DFT results

P on Si's site with added H near the interface of nitrided SiO2 on the polar faces of 4H-SiC, 0.7 Å into the 4H-SiC from interface 1, the Si face, (0001), of 4H-SiC against nitrided SiO2 | hybrid DFT (HSE06) (remark: one site in one model; its depth differs with its charge; this method missed its lab check) | P-31 Fermi-contact coupling constant of the atom with the highest spin density, charge state +1 1346.8 MHz